α-cristobalite SiO2(101) with a single-silanol density of 4.9 nm⁻², band of the umbrella of CH3 bonded to In (2 modes per cell) at the reacting site after the step O-H* + InMe3 → O-InMe2* + CH4, 1.6 nm² cell by r²SCAN+rVV10 (remark: such values missed their lab check in r2SCAN+rVV10; the product may have lower forms) -> intensity-weighted harmonic frequency ΣI_iω_i/ΣI_i 1190 cm^-1, harmonic frequency ω of the deuterated analog (D for H) 917 cm^-1
bare Si(001) slab with the (2×1) reconstruction, gain peak (mostly the Si-H stretch of SiH3 bonded to Si; the lower in wavenumber of 2 such) in the infrared difference spectrum (after less before, reacting groups only, field normal to the surface, 20 cm-1 line width) of the step Si2H6(g) → Si2H5* + H* (at neighbouring atoms of two dimers in one row (bare Si and bare Ge)), 2.4 nm² cell by r²SCAN+rVV10 (remark: the product may have lower forms) -> vibrational frequency in the harmonic approximation 2191 cm^-1
β-Si3N4, complex formed by hafnium on the silicon site and boron on the silicon site (Hf_Si–B_Si), charge 0, C1 but nearly Cs symmetry, local vibrational mode: the highest of 3, mostly of atoms other than the defect's B, in a phonon gap by r²SCAN (remark: its lab check passed, but had no case like this) -> vibrational frequency in the harmonic approximation 825 cm^-1, harmonic vibrational frequency with one ¹⁴N atom 1.70 Å from the defect's B replaced by ¹⁵N 810 cm^-1
pristine m-HfO2(-111) surface, gain peak (mostly the C-H stretch of CH3 bonded to N; the lower in wavenumber of 2 such) in the infrared difference spectrum (after less before, reacting groups only, field normal to the surface, 20 cm-1 line width) of the step SiMe3(NMe2) → SiMe3* + NMe2*, 1.3 nm² cell by r²SCAN+rVV10 (remark: such values missed their lab check in r2SCAN+rVV10; the product may have lower forms) -> vibrational frequency in the harmonic approximation 2784 cm^-1
otherwise H-covered Ge(110), band of the Ge-H stretch of GeH bonded to three Ge (2 modes per cell) at the reacting site after the step SiH2Cl2(g) → SiHCl2* + H* (at two bonded surface atoms (bare Ge and bare Ge)), 1.4 nm² cell by r²SCAN+rVV10 (remark: the product may have lower forms) -> intensity-weighted harmonic frequency ΣI_iω_i/ΣI_i 2062 cm^-1, anharmonic wavenumber ν̃_anh (Morse approximation) 1982 cm^-1, harmonic frequency ω of the deuterated analog (D for H) 1468 cm^-1
4H-SiC, complex formed by germanium on the silicon site and a carbon-on-silicon antisite (Ge_Si–C_Si), 4H polytype, charge 0, Cs symmetry, local vibrational mode: the 3rd highest of 4, in a phonon gap by RPBE at r²SCAN's lattice (remark: its lab check passed, but had no case like this) -> vibrational frequency in the harmonic approximation 701 cm^-1